DFT results

We ran r2SCAN+D4 on the (0001) surface of Bi4GeSe7 (P-3m1) and found that its specific surface energy is 0.13 J/m².